Calculated properties

[r2SCAN] AgTmSe2 (P2_12_12_1, No. 19): largest shear thickness coupling k2 = 0.3 %, largest clamped film e31f = 0.14 C/m², largest harvesting figure = 0.13 GPa
[r2SCAN] Li8Bi2PdO10 (C2/m): nearest neighbours (Li–O) = 1.98 Å, nearest neighbours (Pd–O) = 2.00 Å, nearest neighbours (Bi–O) = 2.03 Å